Simulation summary

Calculations on tetragonal Ga2GeTe (I-42d) with DFT-LDA yield an electron band mass of 0.02 m0.
With RPA@r2SCAN, we obtain for orthorhombic Ta3In (Cmmm) a formation energy of 0.05 eV atom⁻¹.
Calculations on orthorhombic Al3P2As (Imm2) (-0.8% biaxial strain in the (001) plane) with rMGGAC yield a computed E_gap of 2.12 eV.
Calculations on Hf2SnVSe8 (P3m1) with MS1 (remark: doubtful: it includes the strain energy of another functional's geometry) yield a formation energy of -0.91 eV atom⁻¹.
With DFT (r2SCAN), we obtain for MgZnSe2 (I-42d) a crystal density of 4.206 g/cm³, an average nearest-neighbor distance ⟨dNN⟩ of 2.489 Å, an a of 5.816 Å, a cell length c of 11.56 Å and a closest interatomic contact involving zinc of 2.464 Å.
Calculations on 3R-WS2 (R3m) (+1.2% uniaxial strain along [1-100]) with r2SCAN+rVV10 yield an E_strain of 1.859 meV atom⁻¹ and a σ_uniaxial (tensile > 0) of 2.796 GPa.
Calculations on tetragonal NbRuIr2 (P4/mmm) with DFT (PBEsol) yield an elastic tensor component C13 of 245.3 GPa, an elastic tensor component C33 of 507.6 GPa, an elastic tensor component C44 of 253.1 GPa, an isotropically averaged Drude plasma energy of 6.297 eV, a ħω_p,ab of 6.139 eV and a free-carrier plasma energy in the c direction of 6.600 eV.
Calculations on monoclinic CsRbMg3SiAs4 (P2) (+4.5% shear strain between [010] and [100]) with DFT (r2SCAN) (remark: without LO-TO splitting) yield a highest optical phonon frequency at Γ of 379 cm^-1.